## gas-phase dissociative ionization e⁻ + B(vinyl) → B + C2H3⁺ + 2 e⁻
CCSD(T)//ωB97X-D3(BJ) results
remark: not checked against measurements
Eth (thermochemical, 0 K): 12.84 eV

## gas-phase ion-pair formation e⁻ + TiCp2Cl → TiCp2⁺ + Cl⁻ + e⁻
B2GP-PLYP-D3(BJ)//ωB97X-D3(BJ) results
remark: not checked against measurements
Eth (thermochemical, 0 K): 6.58 eV

## gas-phase ion-pair formation e⁻ + TiCl4(OMe2) → TiCl4⁻ + Me2O⁺ + e⁻
PBE0-D3(BJ)//ωB97X-D3(BJ) results
remark: not checked against measurements
Eth (thermochemical, 0 K): 7.12 eV

## O⁻ + P(OH)₂⁺ ion-pair channel of gas-phase PO(OH)₂ under electron impact
r²SCAN-D4//ωB97X-D3(BJ) results
remark: not checked against measurements
Eth (thermochemical, 0 K): 11.36 eV